## [TiCl3(H2O)3]⁺ dissolved in water, octahedral, spin multiplicity 1
B3LYP-D4/C-PCM with no outer waters results
Ti–Cl bond distance: 2.238 Å
Ti–Ow bond distance: 2.107 Å